Simulation summary

H as an interstitial at the interface of Pt(311) on GaN(10-10), 0.67×10¹⁴ per cm² by r²SCAN (remark: an idealized interface; this method failed its lab check on Si and Ge) → change in n-type Schottky barrier height (doped − undoped) -0.05 eV
tetragonal PdS(110)/cubic C(111) stack by r2SCAN+rVV10 → smallest cross-interface atomic separation 1.82 Å
Cr(110) on Sn-ended CaSnO3(010) (orthorhombic perovskite structure) by r2SCAN+rVV10 with HSE06 band edges (remark: the interface didn't stay intact) → n-type barrier height 0.67 eV
Ba0.5Sr0.5Hf0.5Sn0.5O3/Sr0.5Pb0.5SnO3 heterojunction, strained to Ba0.5Sr0.5Hf0.5Sn0.5O3 (001) by a dielectric-dependent hybrid+SOC (remark: this method failed a lab check: barrier for electrons) → conduction band offset (Sr0.5Pb0.5SnO3 relative to Ba0.5Sr0.5Hf0.5Sn0.5O3) -2.493 eV